DFT results

| Formula | Case | Functional | Remark | Result |
|---|---|---|---|---|
| N on O's site near the interface of amorphous Al2O3 on amorphous InGa3Zn2O8 | 2.5 Å into the amorphous InGa3Zn2O8 from interface 1, at a site bonded to 2 Ga + 2 Zn | HISS | one site in one model; includes a wider rearrangement of the stack; not converged with the cell's size; an unsure charge correction; the same calculation in HSE06 missed its lab check | Et − Ev (+5/-1), a-InGa3Zn2O8 2.72 eV |
| Zn on Hf's site near the interface of amorphous HfO2 on amorphous InGa3Zn2O8 | 1.3 Å into the amorphous HfO2 from interface 2, at a site bonded to 6 O | DFT-HSE06 | one site in one model; a metastable level; this method missed its lab check | Et − Ev (0/-1), a-InGa3Zn2O8 1.22 eV; separation between the amorphous InGa3Zn2O8 conduction-band edge and the 0/-1 trap level, EC − Et 1.64 eV; Et − Ev (0/-1), a-HfO2 1.14 eV; separation between the amorphous HfO2 conduction-band edge and the 0/-1 trap level, EC − Et 4.41 eV |